DFT results

A complex of Fe substituting for Ga and In substituting for Ga (FeGa–InGa) in wurtzite GaN (charge +1, spin 2, about Cs symmetry, nucleus: Ga with 4 N at 1.93 to 1.96 Å, 3.22 Å from the atom with the most spin, mean of 2 alike) was studied in PBEsol on HSE06 geometries, where its nuclear quadrupole coupling constant (NQCC) of gallium-69 equals 9.35 MHz and its Voronoi spin population of the atom equals 0.016 electrons.
A complex of Ca substituting for Ga and H in an interstitial position (Ca_{Ga}–H_{i}) in monoclinic Ga2O3 (charge +1, spin 1/2, on the Ga site with 6 O at a mean 2.00 Å, about C1 symmetry, nucleus: Ga with 6 O at 1.94 to 2.07 Å, 2.07 Å from the atom with the most spin) was studied in DD-PBE0 on HSE06 geometries, where its nuclear quadrupole coupling constant (NQCC) of gallium-69 equals 16.7 MHz and its Voronoi spin population of the atom equals -0.005 electrons.